Simulation summary

| Compound | System | Theory | Remark | Result |
|---|---|---|---|---|
| interstitial H2 molecule in 1:2:1 amorphous In-Ga-Zn oxide (ratio In:Ga:Zn) | - | DFT-r2SCAN | a learned potential made the glass; not checked against measurements | standard deviation across sites adjoining voids of the lowest barrier height ΔE‡ for one-step conversion of H2 to M–H plus hydroxyl (net charge 0) 0.21 eV; standard deviation across sites next to voids of the minimum single-jump diffusion barrier of H2 (q = 0) 0.44 eV |
| chlorinated monoclinic HfO2(-111), with 9.2 Cl per nm² | ligand transfer Cl* + HCOOH → HCOO* + HCl, which hands HCOO to a top Hf atom (originally bonded to 4 O and 3 Cl), 1.31 nm² cell | RPBE//r2SCAN+rVV10 | not checked against measurements; includes the strain of a crowded layer | E_ads before reaction (negative = bound) 0.39 eV |
| NH2 adsorbed on the Rh(111) surface with 1.9 preadsorbed Cp ligands per nm² | 1.57 nm² of surface per periodic cell | RPBE//rev-vdW-DF2 | the same calculation in rev-vdW-DF2 missed its lab check on clean surfaces; the clean surface's cell may differ in width | shift in adsorption energy vs. the clean surface (positive if weaker) 0.19 eV |
| SiHMe3 adsorbed on bare Cu(111) | undissociated, 1.14 molecules/nm² | vdW-DF2 | - | shortest bond from adsorbate H to surface Cu 1.88 Å |
| Ca- and W-codoped o-Hf0.5Zr0.5O2 (Pca2₁), Ca at 6.25% and W at 6.25% of the cation sublattice | fully relaxed Hf14Zr14Ca2W2O64 supercell, one special quasi-random structure | r2SCAN+rVV10 | - | mean Z* of Ca 2.57 e; mean Z* of Hf 5.28 e; mean Z* of Zr 5.36 e; mean Z* of W 6.67 e; mean Z* of O -2.61 e |
| amorphous phase of InGaZnO4 (270 K/ps quench) | O atom (bonded to 1 In and 3 Ga; 2.93 Å from the defect) at interstitial H (charge -1; as H on metal; nearest metals Ga at 1.5 Å, Zn at 2.5 Å, In at 2.6 Å, Zn at 2.9 Å and In at 3.3 Å) | LAK on r2SCAN geometries | such values missed their lab check; a learned potential made the glass; usually not the lowest form at this charge | C_Q(¹⁷O) 2.12 MHz |
| a-InGaZnO (In:Ga:Zn = 5:1:3) | O atom (neighbours Ga at 1.80 Å (which has 4 O), In at 2.13 Å (5 O), In at 2.15 Å (5 O); 3.21 Å from the defect) at an O vacancy (charge +1; the missing O was bonded to 3 In and 1 Zn; nearest metals Zn at 1.8 Å, In at 2.1 Å, In at 2.2 Å, In at 2.8 Å and Zn at 3.0 Å) | DFT-r2SCAN | a learned potential made the glass; it may ionize in a larger cell; this form is never the stable one in HSE06 | integrated s spin density within the atom's PAW sphere 0.007 electrons; p-electron spin moment of the atom within its PAW sphere 0.027 electrons |
| La in place of Hf paired with a vacancy of O at the 180° domain wall on (100) in polar orthorhombic (Pca21) HfO2 | with the tetragonal pattern reversed and the polar layers in register, charge +1, defect at (0, 0, 0) and (0.25, -0.25, 0.25) of the non-polar parent's cell, 3-fold O site, one defect per 51 Å² of wall | HSE06 on r2SCAN+rVV10 geometries | not checked against measurements; the defect's form is only metastable; the wall slides freely from some places; uncorrected for its images' field, which can attract the wall | defect binding energy at the domain wall, where positive values favour binding 1.602 eV |